Q: What does r²SCAN+rVV10 give for SnVS3 (Pnma, No. 62) (at 300 K)?
A: The 50% thermal conductivity accumulation frequency at 100 nm grain size is 56 cm^-1 and the 90% thermal conductivity accumulation frequency at 100 nm grain size is 140 cm^-1.

Q: What does r²SCAN give for CsNdO2 (P63/mmc) (at 300 K)?
A: The 50% thermal conductivity accumulation frequency at 100 nm grain size is 80 cm^-1 and the 90% thermal conductivity accumulation frequency at 100 nm grain size is 164 cm^-1.

Q: What does r²SCAN+U give for nickel(II) selenite (NiSeO3) (Pnma, No. 62) (at 300 K)?
A: The 50% thermal conductivity accumulation frequency at 100 nm grain size is 98 cm^-1 and the 90% thermal conductivity accumulation frequency at 100 nm grain size is 239 cm^-1.

Q: What does r²SCAN give for dicalcium lead tetraoxide (Ca2PbO4) (Pbam, No. 55) (at 300 K)?
A: The 50% thermal conductivity accumulation frequency at 100 nm grain size is 97 cm^-1 and the 90% thermal conductivity accumulation frequency at 100 nm grain size is 276 cm^-1.

Q: What does r²SCAN+U give for CoRh2O4 (Fd-3m) (at 600 K)?
A: The 50% thermal conductivity accumulation frequency at 100 nm grain size is 116 cm^-1 and the 90% thermal conductivity accumulation frequency at 100 nm grain size is 240 cm^-1.

Task: estimate the r²SCAN+U result for Cr2ReO6 (P4_2/mnm, No. 136) (at 300 K).
Answer: 50% thermal conductivity accumulation frequency at 100 nm grain size 121 cm^-1 and 90% thermal conductivity accumulation frequency at 100 nm grain size 316 cm^-1

Q: What does r²SCAN+U give for NaCrGe2O6 pyroxene (at 600 K)?
A: The 50% thermal conductivity accumulation frequency at 100 nm grain size is 78 cm^-1 and the 90% thermal conductivity accumulation frequency at 100 nm grain size is 328 cm^-1.

Task: estimate the r²SCAN+rVV10 result for Ag3TaTe4 (P-43m, No. 215) (at 300 K).
Answer: 50% thermal conductivity accumulation frequency at 100 nm grain size 24 cm^-1 and 90% thermal conductivity accumulation frequency at 100 nm grain size 45 cm^-1

Task: estimate the r²SCAN+rVV10 result for GaSCl (Pmn21) (at 300 K).
Answer: 50% thermal conductivity accumulation frequency at 100 nm grain size 69 cm^-1 and 90% thermal conductivity accumulation frequency at 100 nm grain size 159 cm^-1

Q: What does r²SCAN give for Y6Al2SiS14 (P3) (at 600 K)?
A: The 50% thermal conductivity accumulation frequency at 100 nm grain size is 45 cm^-1 and the 90% thermal conductivity accumulation frequency at 100 nm grain size is 106 cm^-1.

Task: estimate the r²SCAN result for Ca8N4S (F-43m, No. 216) (at 300 K).
Answer: 50% thermal conductivity accumulation frequency at 100 nm grain size 65 cm^-1 and 90% thermal conductivity accumulation frequency at 100 nm grain size 184 cm^-1

Q: What does r²SCAN+rVV10 give for Ga3AsSe3 (Cm, No. 8) (at 600 K)?
A: The 50% thermal conductivity accumulation frequency at 100 nm grain size is 56 cm^-1 and the 90% thermal conductivity accumulation frequency at 100 nm grain size is 102 cm^-1.